Calculated properties

osmium (Os) (space group P6_3/mmc), nitrogen diffusing interstitially, rate-limiting transition state for 3D diffusion, N adjacent to 3 Os / r2SCAN / minimum N-Os distance: 1.86 Å / distance from N to the nearest ideal Os lattice site: 1.59 Å / N jump distance: 1.63 Å